Computed values

According to PET-MAD-S 1.6 (machine-learned potential), tetragonal Ag1 La1 Mg1 Y1 (P4mm, no. 99) (remark: doubtful: it relaxed to a cell whose proportions differ from the given one's by over 8%; without LO-TO splitting) has a highest-frequency Γ mode without LO–TO splitting of 206 cm^-1.
According to DFT-HSE06, orthorhombic Ge3 Ti2 Zn1 (Amm2, no. 38) (+2% biaxial strain in the (100) plane) has a calculated band gap Eg of 0.00 eV.
At the r2SCAN+rVV10 level, orthorhombic Pd1 Ti2 W1 (Immm, no. 71) shows a DOS near EF (about ±0.4 eV) of 0.506 states/eV per atom.
According to DFT-HSE06, Ga2AlBN4 (R3m) has a calculated minimum direct band gap of 4.251 eV and a hole effective mass mh* harmonically averaged over directions of 0.550 m_e.
At the HISS level, cubic Co2 Ga1 Zn1 (Fm-3m, no. 225) shows a calculated band gap Eg of 0.00 eV.
According to MACE-MPA-0 (machine-learned potential), NaCd2GaO4 (I-42m) (on the lattice of AgCd2GaO4) (remark: without LO-TO splitting) has a highest-frequency Γ mode without LO–TO splitting of 580 cm^-1.
According to DFT-r2SCAN, monoclinic ordered Sc0.25Al0.75N (Pm, no. 6) has a calculated minimum direct band gap of 4.250 eV.
According to DFT-PBEsol, rhombohedral At2 K1 Rb1 Se6 (R3, no. 146) has a ΔHf of -0.33 eV atom⁻¹.
According to DFT-PBEsol, tetragonal Hg1 S1 Te4 Zn4 (I-4, no. 82) has a volume of 27.0 Å3/atom.
According to GFN1-xTB (tight binding), trigonal ordered AlP0.25As0.75 (P3m1, no. 156) has a lowest ω_opt(Γ) (< 0 if imaginary) of 40.68 cm^-1.
At the PET-OMat-S (machine-learned potential) level, InGaAsBi (P-4m2) (on the lattice of InGaAsSb) (remark: without LO-TO splitting) shows a highest-frequency Γ mode without LO–TO splitting of 218 cm^-1.
At the DFT-PBEsol level, BaPdSnSi2 (I4mm) shows a lowest ω_opt(Γ) (< 0 if imaginary) of 85.49 cm^-1, a ρph(300 K) in the ab plane of 15.23 μΩ·cm, a phonon contribution to the c-axis resistivity at 300 K of 31.89 μΩ·cm, an electron-phonon coupling parameter of 0.418 and an electron mean free path (EMFP) at 300 K of 8.966 nm.